Computed values

* P1 Se1 Zr1 [Immm]: r2SCAN formation energy -1.3 eV per atom
* Ir8PdZnB6 [Pmmm]: r2SCAN formation energy -0.3 eV per atom
* Br12 Ca7 S1 [R-3]: r²SCAN+rVV10 formation energy -2.3 eV per atom
* In1 Ti1 Zn2 [P4/mmm]: r2SCAN formation energy -0.2 eV per atom
* Fe2Ni3Ir [P21/m]: r2SCAN formation energy -0.1 eV per atom
* Mg1 Ni1 Zr2 [P4mm]: r2SCAN formation energy -0.1 eV per atom
* Ba2 Co1 O6 Ta1 [I4/mmm]: r²SCAN+U formation energy -2.8 eV per atom
* La1 Pt5 [P6/mmm]: r2SCAN formation energy -0.8 eV per atom